{"compound": "N_O defect in a-In-Ga-Zn-O with a cation ratio of In:Ga:Zn = 2:2:1", "system": "site: O, original coordination: 2 Ga (1.82, 1.86 Å) + 1 Zn (1.95 Å), Fermi level: CBM, reference states: ½N2 and ½O2", "method": "HISS", "remark": "a learned potential made the glass; not checked against measurements, and a related check on crystals missed; a single hole may be bound too weakly; one site in one model", "defect formation energy E^f[X^q] for q = 0 [eV]": 4.52}
{"compound": "Ir(111) with adsorbed CH2CH(CH2)O", "method": "optB88-vdW//rev-vdW-DF2", "remark": "the same calculation in rev-vdW-DF2 missed its lab check", "ΔE_form with CH4, H2O and H2 gases as the energy reference [eV]": 2.41}
{"compound": "N_O defect in a-In-Ga-Zn-O with a cation ratio of In:Ga:Zn = 2:1:3", "system": "O site originally coordinated by two Zn (1.98, 2.08 Å) and two In (2.17, 2.22 Å), Fermi level at the CBM, relative to ½N2 and ½O2", "method": "HSE06 (relaxed in HSE06)", "remark": "a learned potential made the glass; not checked against measurements, and a related check on crystals missed; one site in one model", "defect formation energy E^f[X^q] for q = +1 [eV]": 5.82, "defect formation energy E^f[X^q] for q = 0 [eV]": 4.88, "defect formation energy E^f[X^q] for q = -1 [eV]": 4.13}
{"compound": "MoCpN(CO) adsorbed on Mo(110)", "method": "r2SCAN+rVV10//rev-vdW-DF2", "remark": "the same calculation in rev-vdW-DF2 missed its lab check", "reaction energy of formation from solid molybdenum and the gases CH4, H2O, NH3 and H2 [eV]": 4.11}
{"compound": "Ru(cyclo[C(C(CH3)2)CHCHC(CH3)CHCH]) adsorbed on Ru(0001)", "method": "RPBE//rev-vdW-DF2", "remark": "the same calculation in rev-vdW-DF2 missed its lab check", "formation energy relative to Ru(s), CH4(g) and H2(g) [eV]": 11.54}
{"compound": "F at an interstitial site in amorphous InGaZnO4 formed by cooling at 3 K/ps", "system": "fluoride site at q = -1, bond lengths F–Ga 1.93 Å, F–Zn 2.12 and 2.23 Å, Fermi level at the CBM, relative to ½F2", "method": "HSE06 (relaxed in HSE06)", "remark": "a learned potential made the glass; not checked against measurements; one site in one model", "defect formation energy E^f[X^q] for q = -1 [eV]": -2.85}
{"compound": "F on O's site in amorphous In-Ga-Zn oxide (In:Ga:Zn = 1:3:6)", "system": "at an O site originally bonded to Ga at 1.83 Å, Zn at 2.04 Å, In at 2.13 Å, Fermi level at the conduction band minimum, against ½F2 and ½O2", "method": "DD-PBE0", "remark": "a learned potential made the glass; not checked against measurements; one site in one model", "defect formation energy E^f[X^q] for q = +1 [eV]": -0.14, "defect formation energy E^f[X^q] for q = -1 [eV]": -0.10}
{"compound": "Ni(111) with adsorbed SiHCH3", "method": "optB88-vdW//rev-vdW-DF2", "remark": "the same calculation in rev-vdW-DF2 missed its lab check", "ΔE_form with CH4, SiH4 and H2 gases as the energy reference [eV]": -1.24}
{"compound": "CN on CH3C/Rh(111) at a precoverage of 5.0 CH3C/nm²", "system": "1.01 nm² surface supercell", "method": "optB88-vdW//rev-vdW-DF2", "remark": "the same calculation in rev-vdW-DF2 missed its lab check on clean surfaces", "ΔE_form with CH4, NH3 and H2 gases as the energy reference [eV]": 1.96, "shift in adsorption energy vs. the clean surface (positive if weaker) [eV]": -0.22}
{"compound": "Cu(111) with adsorbed CH3CH(CH2)NC(CH3)NC(CH2)CH2", "method": "rev-vdW-DF2", "remark": "this method missed its lab check", "ΔE_form with CH4, NH3 and H2 gases as the energy reference [eV]": 8.39}
{"compound": "two H at a single O vacancy site in amorphous In Ga Zn oxide with In, Ga and Zn in the atomic ratio 3:1:1", "system": "mean over sites, EF = Ec, versus ½O2 and ½H2", "method": "r2SCAN meta-GGA", "remark": "a learned potential made the glass; not checked against measurements", "defect formation energy E^f[X^q] for q = +2 [eV]": 1.97, "defect formation energy E^f[X^q] for q = 0 [eV]": 3.95}
{"compound": "Al(C2H5)Cl adsorbed on Al/Sc-terminated Al3Sc(111)", "method": "optB88-vdW//rev-vdW-DF2", "remark": "the same calculation in rev-vdW-DF2 missed its lab check", "ΔE_form (ref. Al(s), CH4(g), HCl(g), H2(g)) [eV]": -1.21}